First-principles data

According to HSE06 hybrid DFT, oxygen vacancy near the interface of (0001)-oriented Al₀.₂₅Ga₀.₇₅N with Al₂O₃ (2.9 Å into amorphous Al₂O₃ from interface 2 (N face, (0001̄), of Al₀.₂₅Ga₀.₇₅N), site bonded to 3 Al) (remark: one site in one model; shallow levels aren't counted; includes a wider rearrangement of the stack; a lower structure may be missing) has a stable charge state at the VBM of Al₀.₂₅Ga₀.₇₅N of 2 e and a stable defect charge state at E_F = E_C of Al₀.₂₅Ga₀.₇₅N of 0.00 e.
At the TASK level, an N dangling bond (backed by two Si) near the interface of Si₃N₄ on the polar faces of Al₀.₂₅Ga₀.₇₅N (3.3 Å into the amorphous Si3N4 from interface 1, the metal face, (0001), of Al0.25Ga0.75N against Si3N4) (remark: one site in one model; shallow levels aren't counted; the defect moves or rebonds away from this site) shows a stable charge state at the VBM of Al₀.₂₅Ga₀.₇₅N of 0.00 e and a stable defect charge state at E_F = E_C of Al₀.₂₅Ga₀.₇₅N of -1 e.